First-principles data

| Compound | Case | Functional | Remark | Oxygen-17 quadrupolar coupling C_Q [MHz] | EFG asymmetry parameter η |
|---|---|---|---|---|---|
| InGaZnO4 (amorphous, low density, 5.53 g/cm³) | O atom (bonded to 4 In; 3.21 Å from the defect) at an O vacancy holding two H (charge 0; as two H on metals; the missing O was bonded to 2 In, 1 Ga and 1 Zn; nearest metals Ga at 1.7 Å, Zn at 2.1 Å, In at 2.5 Å, In at 2.8 Å and Ga at 2.9 Å) | DFT (r2SCAN) | such values missed their lab check; a learned potential made the glass | 2.79 | 0.51 |